DFT results

formula; symmetry; theory; E_f [eV/atom]; lab value
β-Zn₂P₂O₇; -; r²SCAN+rVV10; -2.2; Zn2P2O7 (C2/c): formation enthalpy = -600 kcal/mol (single crystal, 298.15 K)
Rb2BaW2O8; C2/c; r2SCAN; -2.6; -